crystal & symmetry & case & experiment & method & result \\
\hline
C$_{4}$MoNbW$_{2}$ & Pmm2 & - & - & PBE & density of states within about 0.2 eV of the Fermi level 0.373 states/eV per atom \\
indium antimonide & P6$_{3}$mc & same cell size and shape as GaSb & unstrained InSb (sphalerite, F-43m): band gap 0.17 eV (300 K, direct) & PBE0 & calculated smallest direct gap 1.704 eV \\
MoO$_{6}$W & - & 2D form & - & PBEsol & lattice constant a 3.715 Å; lattice constant b 3.806 Å; mean distance to the nearest neighbour 1.781 Å; height between the outermost atoms 6.321 Å \\
BrIK$_{6}$O$_{2}$ & P4/mmm & - & - & HSE06@PBE & calculated smallest direct gap 2.390 eV \\